## Al2Sr3As4 in C2/c, monoclinic, at 1 GPa
DFT (r2SCAN) results
theoretical Eg (direct): 1.508 eV